DFT results

reaction Al(CH3CH(CH2)CH3)2(iPr-amd)* → Al(CH3CH(CH2)CH3)(iPr-amd)* + CH3CH(CH2)CH3* on Al/Ni-terminated NiAl(110), iPr-amd: N,N'-diisopropylacetamidinate | RPBE//rev-vdW-DF2 | saddle-point energy with respect to the gaseous reactant: 1.90 eV
InGaZnO4 with an amorphous structure, O atom (neighbours Ga at 1.86 Å (which has 4 O), Zn at 1.98 Å (4 O), Zn at 2.01 Å (3 O); 3.25 Å from the defect) at an O vacancy (charge +1; the missing O was bonded to 2 Ga and 2 Zn; nearest metals Ga at 1.6 Å, Zn at 1.9 Å, Zn at 2.4 Å, Ga at 2.4 Å and Zn at 3.5 Å) | LAK on r2SCAN geometries (remark: not checked against measurements; a learned potential made the glass; this form is never the stable one in HSE06) | ¹⁷O a_iso: -44.8 MHz | smallest-magnitude principal component of the oxygen-17 hyperfine interaction: -35.7 MHz | intermediate-magnitude principal component of the oxygen-17 hyperfine interaction: -35.9 MHz | largest-magnitude ¹⁷O A-tensor principal component: -62.8 MHz
surface obtained from bare a-HfO2 by exchanging 2.5 O per nm² for 2 Cl apiece, reaction O(surface) + Cl2(g) → 2 Cl(surface) + 1/2 O2(g), cell area 1.20 nm² | RPBE//r2SCAN+rVV10 (remark: not checked against measurements; a rebuilt layer, which a real surface needn't reach; one patch of a glass that a learned potential made) | avg. reaction energy, zero to current coverage: -0.78 eV
gas-phase dissociative electron attachment e⁻ + Zn(CH2Ph)Cl → Zn(CH2Ph)⁻ + Cl | ωB97M-V//ωB97X-D3(BJ) (remark: not checked against measurements) | Eth (thermochemical, 0 K): 3.27 eV
the gas-phase dissociation CH2Cl2 → CH2Cl + Cl | CCSD(T)//ωB97X-D3(BJ) (remark: not checked against measurements) | BDE at 0 K: 3.31 eV
gas-phase reaction PH2(NH2) → PH2 + NH2 | CCSD(T)//PBE0-D3(BJ) (remark: not checked against measurements) | BDE_298: 311.6 kJ/mol
InP [F-43m], uniaxial tension along [100] superimposed on a constant hydrostatic pressure of 8 GPa, other stress components relaxed, stress and strain relative to the hydrostatic state | r²SCAN (remark: past the first instability in r2SCAN) | separation of the indium–phosphorus neighbours most extended by the load at 20% applied tensile strain: 2.554 angstrom | separation of the indium–phosphorus neighbours most extended by the load at 22.5% applied tensile strain: 2.569 angstrom | separation of the indium–phosphorus neighbours most extended by the load at 25% applied tensile strain: 2.585 angstrom | separation of the indium–phosphorus neighbours most extended by the load at 27.5% applied tensile strain: 2.601 angstrom | separation of the indium–phosphorus neighbours most extended by the load at 30% applied tensile strain: 2.615 angstrom | separation of the indium–phosphorus neighbours most extended by the load at 32.5% applied tensile strain: 2.627 angstrom
monoclinic ZrO2 [P2_1/c], interstitial C | DD-RSH-CAM (remark: a further charge may be stable; a lower state may be missing; this method missed its lab check) | maximum stable charge state, q_max: 4 e | q_min (lowest stable charge state): 0.00 e
sublimation of Mo2O2Cl8, molecular solid crystallizing in P-1, primitive cell containing 1 formula unit | r2SCAN+rVV10//rev-vdW-DF2 (remark: the same calculation in rev-vdW-DF2 missed its lab check on differences between like compounds) | electronic energy change on sublimation (no vibrational terms): 116.3 kJ/mol | molar sublimation enthalpy Δ_subH_m(298 K): 111.4 kJ/mol
the reaction CH3NH* → CH2NH* + H* on Si-terminated ZrSi2(021) (axes c < a < b) | optB88-vdW//rev-vdW-DF2 (remark: the same calculation in rev-vdW-DF2 missed its lab check) | activation barrier relative to the adsorbed reactant: 1.47 eV
isolated K atom on free-standing monolayer 1H-MoS2 with one ring bounded by three vacant S columns | r2SCAN+rVV10 (remark: not checked against measurements) | barrier to cross the sheet from its landing position: 5.18 eV
SiO2 on Si(111), O atom (bonded to 2 Si at 1.62 to 1.64 Å with an angle of 148°; 4.3 Å from the defect's centre; 1.0 Å into the amorphous SiO2 from the interface) at interstitial H (charge +1; 2.6 Å into the Si from the interface) in a stack | PBEsol ΔSCF on HSE06 geometries (remark: atoms' shifts narrowly missed their lab check; one small model of the interface) | ΔEB(O 1s) relative to the same atom in the defect-free system: 0.31 eV | O 1s ΔBE, initial-state part (with defect minus without, same atom): 0.36 eV | contribution of final-state screening to the oxygen 1s XPS shift compared with the same atom without the defect: -0.05 eV
OH/Cu(111), clean surface, adsorbed as the whole molecule, 1.14 per square nanometre | vdW-DF2 | d_min(O_ads-Cu_surf): 2.08 angstrom
NF3/β-Ga2O3(010) (clean surface), coverage 0.73 per nm², reacted: split into NO (with O from the surface, unbound) and 3 × F (on Ga), 3 F-N bonds opened | RPBE-D3//r2SCAN+rVV10 (remark: not checked against measurements; the surface is metastable, as it has a lower form; other products may be lower) | reactive chemisorption energy, gas-phase reference (negative = exothermic): -6.75 eV
cyclo[CH(O)CHCHCHCH] adsorbed on Ir(211) | rev-vdW-DF2 | net QTAIM charge on the adsorbate: -0.48 e | work function change upon adsorption at one adsorbate per 1.09 nm²: -0.73 eV | wavenumber of the stiffest harmonic adsorbate mode: 3100 cm^-1
an isolated pair of neutral Fe and Pb atoms, lowest electronic state found, head-on collision, by centre-of-mass energy | scalar-relativistic r2SCAN (remark: not checked against measurements) | minimum approach distance at an energy of 300 eV: 0.896 angstrom | minimum approach distance at an energy of 1000 eV: 0.661 angstrom | minimum approach distance at an energy of 3000 eV: 0.4819 angstrom
Sr-doped tetragonal (P42/nmc) ZrO2 with Sr on 3.12% of cation sites and compensating vacancies on 1.56% of O sites, in-plane lattice fixed to the polar phase's (111) plane at 0% biaxial strain, most stable orientation of this phase, one Zr31SrO63 special quasirandom structure | GGA-PBEsol (remark: the same calculation in r2SCAN+rVV10 missed its lab check) | relative energy (polar Pca2_1 film = 0): 17.7 meV per formula unit
pristine α-Al2O3(0001), reaction Al* + 3 Hhfac(g) → Al vacancy holding 3 H + Al(hfac)3(g) at a top Al atom (originally bonded to 3 O), cell area 1.37 nm² | rev-vdW-DF2//r2SCAN+rVV10 (remark: r2SCAN+rVV10 missed its lab check on which materials etch) | overall reaction energy per atom removed: -3.13 eV
reaction Mo(N(CH3)2)4* + H* → Mo(N(CH3)2)3* + HN(CH3)2* on Mo(321) | rev-vdW-DF2 (remark: this method missed its lab check; the barrier may be far too high, as the path may not begin at the reactant's lowest pose; only an estimate, as no saddle converged; further bonds break past the saddle) | activation barrier from reactants adsorbed at infinite separation: 0.85 eV
an isolated pair of neutral Tc and In atoms, lowest electronic state found, spin-unrestricted | scalar-relativistic Hartree-Fock (remark: unlike r2SCAN's) | Nα − Nβ at R = 1.6 Å: 4
layered hexagonal (held flat) GaN with Mg on 25% of the cation sites and Ti on 25% of the cation sites, stress-free, one quasi-random Ga24Mg12Ti12N48 cell | r2SCAN+rVV10 | average QTAIM atomic charge of Ga: 1.70 e | average QTAIM atomic charge of Mg: 1.71 e | average QTAIM atomic charge of Ti: 2.05 e | average QTAIM atomic charge of N: -1.79 e
gas-phase dissociative electron attachment e⁻ + NbCl4(NHMe) → NbCl3(NHMe)⁻ + Cl | ωB97M-V//ωB97X-D3(BJ) (remark: not checked against measurements) | Eth (thermochemical, 0 K): 1.13 eV
gas-phase ion-pair formation e⁻ + NHtBu → NtBu⁺ (rearranged) + H⁻ + e⁻, parent molecule: tert-butylaminyl radical | PBE0-D3(BJ)//ωB97X-D3(BJ) (remark: not checked against measurements) | Eth (thermochemical, 0 K): 8.90 eV
gas-phase fragmentation of precursor ion SiH3(NH2)⁺ to product ion SiH3⁺ and neutral NH2 | ωB97M-V//ωB97X-D3(BJ) (remark: not checked against measurements) | 0 K dissociation energy: 2.90 eV
h-BN-like bulk AlN (layers kept flat) with 4.17% cation-site Hf and 4.17% anion-site C substitution, zero external stress, random alloy modelled by one Al46Hf2C2N46 SQS | r2SCAN+rVV10 (remark: not checked against measurements) | energy relative to the wurtzite phase: 198.7 meV per formula unit
gaseous ScCp2(iPr) | PBE0-D3(BJ) | r_min(Sc–C), centre to ligand: 2.221 angstrom | longest Sc–C coordination distance at the Sc center: 2.491 angstrom | IAO atomic charge at the Sc center: 1.24 e | atoms-in-molecules (AIM) charge of the central Sc atom: 1.78 e
substitutional N atom occupying the O site at the (11-20) wall between 180° domains in R3c LiNbO3, for the Y wall, with a charge--1 defect at (0.875, 0.25, 0.625) in rhombohedral coordinates of the non-polar parent and a wall defect density of 1 per 82 Å² | LDA on r2SCAN+rVV10 geometries (remark: not checked against measurements; uncorrected for its images' field, which can attract the wall) | energy barrier for the domain wall to step through the defect in the easier direction: 0.169 eV | Eb (wall step through the defect, harder direction): 0.174 eV | overall migration barrier of the domain wall past the defect in the easier direction: 0.216 eV | Ea for domain-wall motion past the defect (overall, hard direction): 0.220 eV
Mo monomer on Ti(0001) | GGA-PBEsol (remark: the program warned about an electronic state; functionals disagree on its spin) | d(ad–Ti), shortest, most stable site: 2.36 angstrom | vertical distance above the outermost atom of the clean surface, at the minimum-energy site: 1.51 angstrom | Hirshfeld spin moment (absolute value) of the adsorbed atom at its global-minimum adsorption site: 0.00 Bohr magnetons
Co [Fm-3m], free-standing 0.59 nm diameter [100] nanowire, 9 atoms per repeat, 300 K, current along the wire | GGA-PBEsol (remark: not checked against measurements; a lower magnetic state may have been missed) | ballistic electrical conductance for a chemical potential shift of -0.2 eV: 5.59 G₀ | ballistic electrical conductance for a chemical potential shift of -0.1 eV: 6.13 G₀ | ballistic electrical conductance for a chemical potential shift of +0.1 eV: 7.44 G₀ | ballistic electrical conductance for a chemical potential shift of +0.2 eV: 9.71 G₀
the reaction cyclo[C(CCHO)CCHCHCH]* + O* → cyclo[C(CCO)CCHCHCH]* + OH* on Rh(211) | optB88-vdW//rev-vdW-DF2 (remark: not checked against measurements) | ΔE of reaction with adsorbates at infinite separation: -0.15 eV
SiMe3Cl adsorbed on W(110), with half a layer of O in threefold hollows (2×1), coverage 0.88 per nm², reacted: split into SiC3H9 (on O) and Cl (on W), 1 Si-Cl bond opened | r2SCAN+rVV10 (remark: not checked against measurements; other products may be lower) | reactive chemisorption energy, gas-phase reference (negative = exothermic): -1.80 eV
reaction between adsorbed cyclo[C(CH(CH3)2)CH(O)CHC(CH2)CHCH] and adsorbed O that yields adsorbed cyclo[C(C(CH3)2)CH(O)CHC(CH2)CHCH] and OH on Ru(0001) | harmonic transition-state theory on optB88-vdW//rev-vdW-DF2 (remark: the same calculation in rev-vdW-DF2 missed its lab check on barriers) | log10 of the forward reaction rate per site in s⁻¹ at unit coverages and 200 °C: -3.2 | log10 of the forward reaction rate per site in s⁻¹ at unit coverages and 300 °C: -0.3 | log10 of the forward reaction rate per site in s⁻¹ at unit coverages and 400 °C: 1.7 | lg(k_rev/s⁻¹) at 300 °C, site-normalised, unit coverages: 6.0